crystal  symmetry  functional  result
K2BaSn2S4  C2/m  HSE06  calculated minimum vertical gap between the valence and conduction bands 1.38 eV; calculated fundamental gap including spin–orbit effects 1.28 eV; calculated minimum vertical band gap in the presence of SOC 1.36 eV
Ti2PtCu3  Fddd  r²SCAN  electronic density of states N(E_F) with SO coupling 0.44 per eV per atom; spin-orbit-corrected cohesive energy E_coh 4.70 eV atom⁻¹
Bi2CuFeO6  R3  r2SCAN+U  hole effective mass in the ab plane 1.1 m_e; hole effective mass along [001] 1.6 m_e
Nb4V2C3S3  C2/c  r²SCAN  net magnetization 0.00 μ_B/atom
BaSrSb2  Cm  r2SCAN+rVV10  R at λ = 450 nm 36 %; R at λ = 550 nm 34 %; R at λ = 633 nm 33 %; R at λ = 650 nm 33 %
Y3Mg4S8  C2/m  r²SCAN  mean Bader basin volume V_Bader of Y 14.3 Å3; mean Bader basin volume V_Bader of Mg 5.9 Å3; mean Bader basin volume V_Bader of S 30.7 Å3
PbSc2S4  Pnma  r²SCAN  hole effective mass along [001] 0.72 m_e; m_h* along b 0.76 m_e; m_h* (∥ a) 2.3 m_e
HfZr2Se4  C2/m  r²SCAN  absorptive part of the interband relative permittivity at 0.5 eV 39; absorptive part of the interband relative permittivity at 0.75 eV 24; absorptive part of the interband relative permittivity at 1 eV 18; absorptive part of the interband relative permittivity at 1.25 eV 21; absorptive part of the interband relative permittivity at 1.5 eV 12; absorptive part of the interband relative permittivity at 2 eV 5.4